Computed values

* Kr (space group P6_3/mmc): optB86b-vdW energy relative to the fcc structure -0.05 meV/atom
* Xe (space group P6_3/mmc): SCAN+rVV10 energy relative to the fcc structure 0.52 meV/atom
* hcp Ar: LDA (VWN) (remark: doubtful: it includes the strain energy of another functional's geometry) energy relative to the fcc structure -0.48 meV/atom